Relaxed structures from a DFT study of Nb on Si's site at the Si core of the 30° Shockley partial in SiC (F-43m)

They can include metastable forms and reference structures, such as a clean host or a free molecule. Learned potentials proposed many of the starting structures, and made any amorphous part.

The defect in the dipole's cell (C288NbSi287, charge +1), relaxed in r2SCAN:
576
Lattice="16.4965 -15.1155 0.7512 15.6266 15.1155 -0.6638 0 0 12.3218" pbc="T T T"
C 9.609 7.229 -0.278
Si 20.34 5.348 -0.165
C 20.322 7.226 -0.171
Si 11.409 7.841 -0.189
Si 22.091 7.862 -0.225
C 11.431 9.739 -0.164
C 16.853 2.196 -0.057
Si 13.273 2.822 -0.094
Si 18.615 2.831 -0.081
C 13.224 4.708 -0.144
C 18.572 4.714 -0.124
Si 15.005 5.335 -0.123
C 14.988 7.222 -0.132
Si 16.769 7.849 -0.127
C 16.774 9.736 -0.101
Si 13.231 10.367 -0.103
Si 18.552 10.361 -0.121
C 18.573 12.247 -0.068
Si 11.667 0.299 0.039
C 13.296 12.261 -0.018
Si 15.09 12.899 -0.007
C 9.975 -0.363 0.115
Si 9.988 -2.252 0.229
Si 20.616 -2.187 0.178
C 22.52 -5.33 0.31
C 24.332 -2.752 0.308
Si 8.253 -4.814 0.368
Si 24.314 -4.683 0.38
C 8.274 -2.995 0.362
C 6.463 -5.391 0.455
Si 4.71 -2.234 0.55
Si 26.161 -2.16 0.69
C 4.738 -0.337 0.66
Si 3.053 0.32 0.747
C 31.692 -0.32 0.85
Si 29.944 0.326 0.911
C 3.239 2.211 0.916
C 26.314 -0.276 0.971
Si 5.061 2.82 0.975
C 5.099 4.714 1.057
Si 26.524 2.913 1.154
C 26.545 4.776 1.178
Si 6.905 5.317 1.188
Si 8.708 7.87 1.236
C 7.37 -0.502 1.26
C 8.786 2.145 1.316
C 24.755 2.354 1.261
C 10.526 4.7 1.325
Si 22.993 5.393 1.291
C 22.983 7.258 1.298
Si 10.566 2.807 1.382
Si 21.268 2.849 1.403
C 15.904 4.71 1.425
C 21.235 4.73 1.366
Si 12.316 5.328 1.379
Si 17.678 5.339 1.416
C 12.307 7.221 1.364
C 17.659 7.222 1.408
Si 14.096 7.847 1.406
Si 19.434 7.85 1.381
C 14.11 9.739 1.435
C 19.432 9.73 1.401
C 23.091 -0.305 1.487
Si 19.595 0.322 1.548
C 14.18 2.194 1.47
C 19.515 2.206 1.464
Si 15.951 2.824 1.471
Si 15.899 10.367 1.451
C 15.945 12.258 1.518
Si 17.73 12.895 1.502
C 12.524 -0.326 1.617
C 17.842 -0.317 1.58
Si 9.002 0.268 1.571
Si 14.278 0.308 1.58
Si 24.728 0.538 1.599
C 14.408 -12.897 1.701
Si 16.193 -12.267 1.677
C 16.234 -10.379 1.734
Si 18.02 -9.753 1.744
Si 16.217 -4.718 1.737
C 16.169 -2.834 1.686
Si 12.607 -2.21 1.705
Si 17.935 -2.202 1.68
Si 12.692 -9.729 1.785
C 12.691 -7.852 1.8
C 18.032 -7.863 1.764
Si 14.465 -7.228 1.767
Si 19.819 -7.238 1.798
C 14.444 -5.346 1.753
C 19.811 -5.345 1.776
Si 10.886 -4.733 1.817
Si 21.595 -4.712 1.823
C 10.854 -2.852 1.781
C 21.558 -2.821 1.753
Si 7.361 -2.303 1.842
Si 23.332 -2.153 1.771
C 23.416 -7.885 1.915
Si 9.135 -7.244 1.9
C 9.124 -5.378 1.911
C 25.222 -5.328 1.955
Si 5.578 -4.763 2.011
C 5.592 -2.892 2.039
Si 27.029 -4.732 2.113
Si 5.801 0.274 2.115
C 27.074 -2.835 2.203
Si 28.897 -2.212 2.273
C 2.195 -0.326 2.281
Si 0.451 0.318 2.333
C 29.035 -0.318 2.424
Si 27.305 0.333 2.523
C 5.99 2.154 2.505
C 27.381 2.23 2.657
Si 25.659 5.393 2.739
Si 7.818 2.743 2.779
Si 23.888 2.954 2.83
C 7.814 4.663 2.764
C 23.876 4.803 2.819
Si 9.607 5.316 2.838
C 9.609 7.227 2.803
C 22.164 2.226 2.941
C 13.221 4.703 2.936
Si 20.341 5.351 2.914
C 14.989 7.221 2.948
C 20.324 7.23 2.91
Si 11.406 7.848 2.889
Si 22.094 7.869 2.855
C 11.424 9.747 2.91
Si 22.219 0.336 3.039
C 11.483 2.182 2.964
C 16.855 2.198 3.022
Si 13.266 2.815 2.989
Si 18.616 2.832 2.998
C 18.574 4.715 2.956
Si 15.004 5.332 2.958
Si 16.772 7.849 2.953
C 16.781 9.738 2.979
Si 13.222 10.368 2.976
Si 18.563 10.366 2.96
C 18.607 12.258 3.011
C 15.19 -0.321 3.125
C 20.485 -0.309 3.114
Si 11.584 0.301 3.132
Si 16.941 0.312 3.106
C 13.266 12.262 3.054
Si 15.067 12.898 3.069
C 17.063 -12.903 3.206
Si 18.86 -12.274 3.215
C 13.508 -2.84 3.244
C 18.851 -2.832 3.242
Si 15.266 -2.206 3.213
C 9.79 -0.343 3.216
Si 13.534 -12.259 3.26
C 13.568 -10.373 3.308
C 18.907 -10.383 3.284
Si 20.703 -9.763 3.338
Si 15.349 -9.746 3.283
C 15.354 -7.86 3.303
Si 17.135 -7.234 3.301
C 11.784 -5.356 3.342
C 17.119 -5.346 3.285
Si 13.55 -4.722 3.293
Si 18.898 -4.719 3.299
Si 9.944 -2.219 3.314
Si 20.623 -2.193 3.254
C 10.031 -7.862 3.414
C 20.722 -7.865 3.352
Si 11.801 -7.232 3.352
Si 22.515 -7.241 3.427
C 22.521 -5.329 3.391
C 24.331 -2.748 3.396
C 6.456 -5.373 3.536
Si 8.217 -4.734 3.455
Si 24.315 -4.679 3.457
C 8.18 -2.817 3.454
Si 4.773 -2.243 3.626
Si 26.177 -2.184 3.732
C 4.951 -0.349 3.716
Si 3.153 0.304 3.809
C 31.66 -0.322 3.935
Si 29.915 0.321 3.994
Si 24.771 0.531 3.962
C 3.263 2.198 3.99
Si 5.075 2.809 4.048
C 26.418 -0.318 4.058
C 5.105 4.708 4.13
Si 26.537 2.906 4.23
C 24.781 2.343 4.347
C 26.55 4.773 4.257
Si 6.906 5.315 4.264
Si 8.707 7.867 4.315
C 8.751 2.125 4.415
C 10.518 4.69 4.407
C 21.233 4.73 4.447
Si 22.991 5.394 4.377
C 12.306 7.215 4.439
C 22.981 7.258 4.378
C 14.183 2.193 4.548
C 19.511 2.206 4.544
Si 10.552 2.792 4.469
Si 21.264 2.849 4.484
C 15.904 4.709 4.506
Si 12.312 5.322 4.458
Si 17.678 5.338 4.496
C 17.658 7.221 4.489
Si 14.095 7.845 4.484
Si 19.433 7.848 4.462
C 14.11 9.737 4.511
C 19.43 9.727 4.486
Si 15.899 10.366 4.527
C 23.194 -0.272 4.593
Si 14.282 0.308 4.642
Si 19.584 0.322 4.635
Si 15.952 2.824 4.55
C 15.943 12.258 4.586
Si 17.731 12.895 4.57
C 12.531 -0.328 4.665
C 17.834 -0.318 4.664
C 14.397 -12.901 4.781
Si 16.184 -12.268 4.757
C 16.23 -10.379 4.814
Si 18.017 -9.751 4.824
C 18.031 -7.861 4.845
Si 14.464 -7.229 4.848
C 14.443 -5.347 4.835
Si 16.215 -4.719 4.817
C 10.855 -2.858 4.836
C 16.166 -2.835 4.766
C 21.566 -2.81 4.832
Si 12.607 -2.213 4.772
Si 17.93 -2.203 4.758
Si 8.929 0.26 4.822
Si 12.694 -9.73 4.865
C 12.691 -7.853 4.882
Si 19.819 -7.236 4.878
C 19.812 -5.342 4.857
Si 10.887 -4.736 4.884
Si 21.598 -4.706 4.901
Si 23.351 -2.14 4.852
C 23.416 -7.887 4.994
Si 9.134 -7.246 4.961
C 9.124 -5.382 4.957
C 25.218 -5.332 5.036
Si 5.574 -4.768 5.103
Si 7.338 -2.297 5.104
Si 27.024 -4.737 5.19
C 5.579 -2.901 5.152
C 27.062 -2.84 5.275
C 2.207 -0.324 5.324
Si 28.884 -2.21 5.354
Si 0.458 0.317 5.386
Si 5.723 0.29 5.369
C 29.009 -0.316 5.526
Si 27.256 0.338 5.61
C 5.957 2.177 5.604
C 7.341 -0.49 5.683
C 27.378 2.228 5.741
C 7.807 4.67 5.846
Si 25.654 5.393 5.816
Si 7.798 2.756 5.87
Si 23.893 2.91 5.896
C 23.88 4.779 5.894
Si 9.605 5.314 5.918
C 9.608 7.223 5.882
Si 22.091 7.862 5.935
C 11.5 2.184 6.043
C 22.159 2.226 6.016
C 13.224 4.707 6.016
C 18.572 4.713 6.037
Si 15.005 5.334 6.038
Si 20.339 5.348 5.995
C 14.988 7.222 6.028
C 20.322 7.225 5.99
Si 11.408 7.835 5.964
Si 16.769 7.848 6.033
C 11.43 9.729 5.98
Si 18.552 10.361 6.04
Si 22.25 0.347 6.098
C 16.853 2.196 6.104
Si 13.272 2.821 6.067
Si 18.615 2.831 6.079
C 16.774 9.735 6.059
Si 13.227 10.363 6.052
C 18.573 12.246 6.092
C 13.281 12.258 6.123
Si 15.083 12.898 6.143
C 15.173 -0.321 6.208
C 20.499 -0.305 6.177
Si 11.667 0.298 6.2
Si 16.932 0.311 6.188
C 17.066 -12.904 6.279
Si 13.53 -12.263 6.342
Si 18.864 -12.276 6.289
C 13.498 -2.836 6.325
C 18.842 -2.832 6.316
Si 15.26 -2.205 6.293
Si 20.608 -2.19 6.32
C 9.975 -0.363 6.276
C 13.567 -10.376 6.389
C 18.907 -10.385 6.359
Si 20.704 -9.77 6.414
Si 15.347 -9.748 6.364
C 15.354 -7.862 6.383
C 20.72 -7.871 6.432
Si 11.797 -7.229 6.433
Si 17.133 -7.235 6.381
C 11.775 -5.35 6.423
C 17.117 -5.348 6.365
Si 13.545 -4.72 6.374
Si 18.894 -4.72 6.377
Si 9.988 -2.252 6.39
C 10.022 -7.851 6.494
Si 22.512 -7.247 6.506
C 22.515 -5.336 6.472
Si 8.253 -4.814 6.529
Si 24.306 -4.689 6.534
C 8.274 -2.995 6.523
C 24.307 -2.762 6.478
C 6.463 -5.391 6.616
Si 4.71 -2.234 6.71
Si 26.131 -2.178 6.779
C 4.738 -0.338 6.821
Si 3.053 0.319 6.907
C 31.69 -0.322 7.008
C 26.304 -0.295 7.134
Si 29.941 0.323 7.057
C 3.238 2.21 7.077
Si 5.06 2.818 7.136
C 5.098 4.711 7.218
Si 26.522 2.903 7.3
C 26.544 4.769 7.334
Si 6.903 5.312 7.348
C 7.37 -0.502 7.421
C 24.751 2.347 7.422
Si 22.992 5.392 7.449
Si 8.705 7.857 7.394
C 8.785 2.144 7.477
Si 10.566 2.806 7.543
C 10.526 4.699 7.486
C 21.235 4.729 7.527
Si 12.315 5.327 7.54
C 12.307 7.22 7.522
C 22.983 7.257 7.458
Si 19.433 7.85 7.541
C 14.18 2.194 7.631
C 19.514 2.205 7.624
Si 15.95 2.824 7.632
Si 21.267 2.848 7.561
C 15.904 4.709 7.587
Si 17.677 5.339 7.577
C 17.658 7.222 7.569
Si 14.096 7.847 7.566
C 14.108 9.74 7.594
C 19.432 9.73 7.562
Si 15.898 10.367 7.61
C 17.841 -0.319 7.74
C 23.084 -0.31 7.652
Si 9.002 0.267 7.731
Si 14.278 0.308 7.741
Si 19.593 0.321 7.706
C 15.94 12.259 7.673
Si 17.729 12.894 7.66
Si 16.19 -12.27 7.835
C 16.167 -2.835 7.845
Si 17.932 -2.204 7.837
C 12.524 -0.326 7.779
Si 24.724 0.531 7.756
C 14.405 -12.901 7.858
C 16.231 -10.382 7.894
Si 18.017 -9.756 7.904
Si 12.691 -9.733 7.943
C 18.028 -7.866 7.925
Si 14.463 -7.23 7.927
C 19.8 -5.352 7.936
C 14.443 -5.348 7.913
Si 16.215 -4.72 7.897
C 10.854 -2.853 7.942
C 21.516 -2.83 7.898
Si 12.607 -2.21 7.866
Si 23.269 -2.168 7.9
C 12.689 -7.855 7.96
Si 19.814 -7.244 7.958
Si 10.886 -4.734 7.978
Si 21.579 -4.721 7.977
Si 7.36 -2.303 8.003
C 23.412 -7.891 8.076
Si 9.135 -7.245 8.06
C 9.124 -5.378 8.072
C 25.215 -5.34 8.114
Si 5.577 -4.763 8.171
C 5.591 -2.892 8.2
Si 27.032 -4.777 8.255
C 27.114 -2.881 8.276
Si 5.8 0.273 8.276
Si 28.926 -2.21 8.422
C 2.194 -0.326 8.441
Si 0.45 0.317 8.491
C 29.041 -0.318 8.581
Si 27.323 0.35 8.653
C 5.99 2.153 8.666
C 27.382 2.237 8.811
Si 7.817 2.741 8.941
C 7.813 4.662 8.925
Si 25.661 5.391 8.897
Si 23.885 2.96 8.985
C 23.876 4.805 8.978
Si 9.607 5.313 8.999
C 9.609 7.225 8.964
Si 11.408 7.839 9.05
Si 22.094 7.869 9.015
C 11.483 2.182 9.126
C 22.163 2.226 9.102
Si 13.266 2.816 9.15
C 13.22 4.704 9.098
C 18.574 4.715 9.116
Si 15.003 5.333 9.119
Si 20.342 5.35 9.075
C 14.988 7.222 9.109
C 20.324 7.23 9.07
Si 16.771 7.85 9.114
C 11.426 9.743 9.07
C 16.78 9.74 9.139
Si 13.227 10.367 9.137
Si 18.562 10.366 9.12
Si 22.209 0.337 9.197
C 16.856 2.197 9.183
Si 18.617 2.832 9.159
C 13.272 12.266 9.215
C 18.605 12.258 9.171
Si 15.076 12.899 9.229
C 15.19 -0.321 9.286
C 20.479 -0.311 9.275
Si 11.584 0.3 9.293
Si 16.941 0.312 9.267
C 17.061 -12.904 9.366
Si 13.538 -12.256 9.417
Si 18.859 -12.276 9.375
C 18.904 -10.386 9.445
Si 15.349 -9.746 9.444
C 17.115 -5.348 9.447
C 13.509 -2.84 9.405
C 18.842 -2.835 9.404
Si 15.267 -2.206 9.374
Si 20.607 -2.196 9.412
C 9.791 -0.343 9.377
C 13.568 -10.372 9.468
Si 20.699 -9.769 9.499
C 15.353 -7.86 9.464
C 20.714 -7.873 9.513
Si 11.802 -7.232 9.513
Si 17.133 -7.235 9.462
C 11.785 -5.357 9.503
Si 13.55 -4.722 9.454
Si 18.893 -4.722 9.46
C 24.169 -2.802 9.508
Si 9.944 -2.219 9.475
C 10.031 -7.863 9.574
Si 22.505 -7.257 9.587
C 22.496 -5.352 9.55
Si 8.218 -4.734 9.616
Si 24.28 -4.72 9.607
C 8.18 -2.817 9.615
C 6.456 -5.373 9.697
Si 4.772 -2.243 9.786
Nb 26.126 -2.17 9.904
C 4.95 -0.349 9.877
Si 3.152 0.303 9.97
C 31.661 -0.321 10.096
Si 24.755 0.561 10.131
Si 29.921 0.328 10.157
C 3.263 2.198 10.15
Si 5.075 2.808 10.209
C 26.445 -0.205 10.264
C 5.105 4.707 10.291
Si 26.542 2.913 10.394
C 26.552 4.776 10.417
Si 6.907 5.313 10.425
C 24.778 2.364 10.509
Si 22.991 5.396 10.538
C 22.982 7.259 10.539
Si 8.707 7.864 10.475
C 8.751 2.126 10.576
Si 10.552 2.792 10.631
Si 21.264 2.85 10.646
C 10.518 4.691 10.569
C 21.234 4.73 10.607
Si 12.312 5.323 10.621
C 12.305 7.218 10.604
C 17.658 7.222 10.649
Si 14.095 7.846 10.646
Si 19.433 7.849 10.622
C 19.429 9.728 10.646
C 14.183 2.193 10.709
C 19.511 2.205 10.705
Si 15.952 2.824 10.711
C 15.904 4.709 10.666
Si 17.678 5.338 10.657
C 14.109 9.74 10.673
Si 15.9 10.368 10.689
C 15.944 12.259 10.749
Si 17.732 12.896 10.732
C 12.532 -0.328 10.826
C 17.834 -0.319 10.826
C 23.188 -0.271 10.753
Si 14.282 0.308 10.803
Si 19.583 0.321 10.799
C 14.396 -12.896 10.942
Si 16.186 -12.266 10.918
C 16.167 -2.835 10.929
Si 12.608 -2.213 10.933
Si 17.931 -2.203 10.924
C 16.23 -10.378 10.975
Si 18.017 -9.751 10.985
Si 12.696 -9.727 11.026
C 12.692 -7.851 11.043
C 18.029 -7.862 11.006
Si 14.465 -7.228 11.01
Si 19.816 -7.239 11.04
C 14.444 -5.346 10.996
C 19.807 -5.345 11.019
Si 10.888 -4.736 11.045
Si 16.216 -4.719 10.98
C 10.855 -2.858 10.997
C 21.545 -2.815 11
Si 23.311 -2.141 11.021
Si 8.929 0.26 10.984
Si 9.135 -7.246 11.122
C 9.125 -5.382 11.117
Si 21.59 -4.713 11.066
C 23.415 -7.888 11.154
C 25.217 -5.325 11.193
Si 5.574 -4.768 11.264
C 5.579 -2.901 11.313
Si 7.338 -2.296 11.265
Si 27.036 -4.762 11.361
C 27.142 -2.859 11.532
Si 28.933 -2.199 11.539
C 2.207 -0.323 11.485
Si 0.459 0.318 11.549
Si 5.723 0.29 11.53
C 29.017 -0.306 11.692
C 7.341 -0.49 11.844
Si 27.283 0.389 11.821
C 5.957 2.178 11.765
C 27.389 2.26 11.915
Si 7.798 2.757 12.032
C 7.808 4.672 12.007
Si 25.656 5.395 11.979
Si 23.891 2.918 12.066
C 23.88 4.785 12.056
Si 9.605 5.318 12.08
C 11.5 2.184 12.204
C 22.16 2.229 12.179
C 20.5 -0.303 12.341
Si 16.932 0.311 12.35
Si 22.25 0.35 12.268
C 17.066 -12.902 12.44
C 15.173 -0.32 12.369
Si 18.864 -12.275 12.45
Si 13.54 -12.249 12.508
C 18.908 -10.384 12.52
Si 15.351 -9.743 12.526
C 15.356 -7.858 12.545
Si 17.136 -7.233 12.543
C 17.119 -5.346 12.527
Si 13.545 -4.719 12.536
Si 18.897 -4.718 12.542
C 13.498 -2.836 12.486
C 18.848 -2.831 12.485
Si 15.261 -2.205 12.456
C 13.572 -10.367 12.551
Si 20.705 -9.768 12.575
C 20.722 -7.868 12.592
Si 11.797 -7.227 12.594
C 11.776 -5.349 12.585
C 10.023 -7.849 12.655
Si 22.515 -7.244 12.668
